Computed values

compound  case  functional  remark  result
thermal ALD of Cu on Cu(111) from Cu(acac)2, then O3, then H2  doses: 10 Pa for 2 s then 100 Pa for 10 s then 100 Pa for 10 s, with 5 s purges, acac: acetylacetonate  a mean-field microkinetic model on rev-vdW-DF2 (worse than guessing on published processes)  this model missed its lab check; the precursor already loosens a ligand as it lands; the model has no sink for the precursor's carbon, so any that stays limits growth; saturation is unsure, as dense layers rebuild the surface; self-limited growth  net number of Cu atoms deposited per unit area per cycle at 100 °C 2.8 atoms/nm²; net number of Cu atoms deposited per unit area per cycle at 200 °C 3.6 atoms/nm²; net number of Cu atoms deposited per unit area per cycle at 300 °C 11 atoms/nm²
thermal ALD of CuAl2 on Al-terminated θ-CuAl2(001) from Cu(hfac)2, then AlI3, then H2  doses: 10 Pa for 2 s then 100 Pa for 10 s then 100 Pa for 10 s, with 5 s purges, hfac: hexafluoroacetylacetonate  a mean-field microkinetic model on optB88-vdW//rev-vdW-DF2 (worse than guessing on published processes)  this model missed its lab check; the precursor already loosens a ligand as it lands; the model has no sink for the precursor's carbon, so any that stays limits growth; saturation is unsure, as dense layers rebuild the surface; no growth of CuAl2, with solid AlF3 favoured; that may be false, as this functional puts deposition too far uphill; not yet steady  net number of Cu atoms deposited per unit area per cycle at 300 °C -0.0080 atoms/nm²